Calculated properties

HSE06 gives AgPtRuTi (Pmmm) an average DOS within approximately ±0.2 eV of the Fermi level of 0.639 states/eV per atom and an average band velocity magnitude at EF of 3.741 10⁵ m/s.

r2SCAN predicts that wurtzite MgSe (remark: without LO-TO splitting) has a highest Γ-point phonon frequency of 296 cm^-1.

PBEsol gives GaN4Sc2Y (R3m) a lowest Γ-point phonon frequency excluding acoustic modes (imaginary reported as negative) of 92.29 cm^-1, a ⟨ε∞⟩ of 10.45 and a mean long-wavelength refractive index of 3.232.

PBEsol gives Cu2InGaSe3S (Cm) a bulk modulus K of 71 GPa.

optB88-vdW predicts that vulcanite CuTe has a theoretical E_gap of 0.0 eV.

LDA gives Br4LiNaRb2 (P4mm) a cell volume per atom of 30 Å³/atom.

WC predicts that Ag4NiPd (Pmmm) (in the PtPdAg4 lattice) has an average DOS within approximately ±0.2 eV of the Fermi level of 0.531 states/eV per atom.

r2SCAN-L gives CoGeIrMn (F-43m) (P = 6 GPa) an average DOS within approximately ±0.2 eV of the Fermi level of 0.257 states/eV per atom, an average band velocity magnitude at EF of 6.014 10⁵ m/s, an electron spin polarization in an energy window around EF of 96.58 % and a maximum local spin moment of 3.386 μB.